First-principles data

rev-vdW-DF2//r²SCAN+rVV10 predicts that the etch step SF6(g) → 3 F (each on 1 W) + SF3 (near the surface, with no covalent bond to it), where the SF3 is held as a cation (SF6 breaking its S-F bond) on bare W(110) (1.13 nm² cell) (remark: not checked against measurements) has an adsorption energy before reaction (negative if bound) of -0.19 eV and a reaction energy (from the separated reactants to the product) of -4.48 eV. DFT-r2SCAN predicts that Mo on Si's site in 4H-SiC in P63mc (on the quasi-cubic site of Si, net spin 0 μB at charge +2 and 1 μB at charge +1) (remark: this method missed its lab check) has a transition level above valence band (+2/+1) of 0.32 eV and a transition level below conduction band (+2/+1) of 2.29 eV. r²SCAN+rVV10 predicts that B/Y co-substituted AlN in the layered hexagonal phase, kept flat, with cation-site fractions of 16.7% and 16.7%, respectively (fully relaxed, single Al32B8Y8N48 SQS) has an effective coordination number of Al of 3.9, a mean bond length of Al of 1.923 Å, an effective coordination number of B of 2.4, a mean bond length of B of 1.429 Å, an effective coordination number of Y of 4.5 and a mean bond length of Y of 2.243 Å. r²SCAN with semicore states predicts that an O atom (bonded to 1 In and 2 Ga at 1.85 to 2.20 Å) in amorphous InGaZnO4 (defect-free, quenched sample 1) (remark: such values missed their lab check; a learned potential made the glass) has a quadrupole coupling C_Q of ¹⁷O of 4.56 MHz.